Within ωB97M(2)//PBE0-D3(BJ), the gas-phase reaction SiH4 + H2O → SiH3(OH) + H2 (remark: not checked against measurements; the barrier from the reactants' complex may be much higher) is found to have an enthalpy of activation, ΔH‡, at T = 298 K for a single step, with separated reactants as the zero of enthalpy of 161.3 kJ/mol. Within r²SCAN-D4//ωB97X-D3(BJ), the bimolecular gas-phase exchange BBr$_3$ + Si$_2$H$_6$ → BHBr$_2$ + SiH$_3$SiH$_2$Br (remark: not checked against measurements) is found to have an enthalpy barrier at 298 K with respect to the free reactants on the singlet potential energy surface of 75.7 kJ/mol. Within r²SCAN-D4//ωB97X-D3(BJ), ScCl$_3$ + Si$_2$H$_6$ → Sc(SiH$_3$)Cl$_2$ + SiH$_3$Cl (silylation, gas phase) (remark: not checked against measurements; the saddle lies below the separated products) is found to have an enthalpy barrier at 298 K with respect to the free reactants on the singlet potential energy surface of 86.1 kJ/mol. the gas-phase proton-transfer reaction TiBr$_4$ + H$_2$O$_2$ → Ti(OOH)Br$_3$ + HBr was studied in PW6B95-D3(BJ)//ωB97X-D3(BJ) (remark: the same calculation in ωB97M-V missed its lab check on activation energies), where its enthalpy barrier at 298 K with respect to the free reactants on the singlet potential energy surface equals 18.9 kJ/mol. the gas-phase silylation Ga(CH3)3 + SiH4 → Ga(SiH3)(CH3)2 + CH4 was studied in PW6B95-D3(BJ)//ωB97X-D3(BJ) (remark: not checked against measurements), where its enthalpy barrier at 298 K with respect to the free reactants on the singlet potential energy surface equals 137.9 kJ/mol. Within CCSD(T)//PBE0-D3(BJ), the gas-phase reaction SnMe(NMe2)3 + HF → SnF(NMe2)3 + CH4 (remark: not checked against measurements; the barrier from the reactants' complex may be much higher) is found to have an enthalpy of activation, ΔH‡, at T = 298 K for a single step, with separated reactants as the zero of enthalpy of 96.1 kJ/mol. Within CCSD(T)//ωB97X-D3(BJ), the vapor-phase conversion of SiH$_3$N(CH$_3$)$_2$ and Al(CH$_3$)$_3$ into SiH$_2$(CH$_3$)(N(CH$_3$)$_2$) and AlH(CH$_3$)$_2$ via exchange of ligands (remark: not checked against measurements) is found to have an enthalpy barrier at 298 K with respect to the free reactants on the singlet potential energy surface of 53.0 kJ/mol. Within ωB97M(2)//PBE0-D3(BJ), the gas-phase reaction Pt(CH3)3Cp → Pt(CH3)2 + cyclo[CH(CH3)CHCHCHCH] (remark: the same calculation in ωB97M-V missed its lab check on main-group barriers) is found to have an activation enthalpy at 298 K (one step) of 193.2 kJ/mol. Within ωB97M(2)//PBE0-D3(BJ), the gas-phase reaction WCl5 + H2 → WHCl4 + HCl (remark: not checked against measurements; spin-orbit coupling is treated only roughly) is found to have an enthalpy of activation, ΔH‡, at T = 298 K for a single step, with separated reactants as the zero of enthalpy of 109.2 kJ/mol. the formation of CoHCl(CO)$_2$(NO) from Co(CO)$_2$(NO) and HCl by gas-phase oxidative addition was studied in r²SCAN-D4//ωB97X-D3(BJ) (remark: the same calculation in ωB97M-V missed its lab check on activation energies; spin-contaminated), where its enthalpy barrier at 298 K with respect to the free reactants on the singlet potential energy surface equals -19.6 kJ/mol. Within r²SCAN-D4//PBE0-D3(BJ), the gas-phase reaction InCl2(StBu) → InCl2(SH) + Me2C=CH2 (remark: not checked against measurements) is found to have an enthalpy of activation at 298 K (one step) of 175.7 kJ/mol. the gas-phase proton-transfer reaction SiHCl$_3$ + H$_2$O$_2$ → SiCl$_3$OOH + H$_2$ was studied in PW6B95-D3(BJ)//ωB97X-D3(BJ) (remark: the same calculation in ωB97M-V missed its lab check on activation energies), where its enthalpy barrier at 298 K with respect to the free reactants on the singlet potential energy surface equals 133.4 kJ/mol.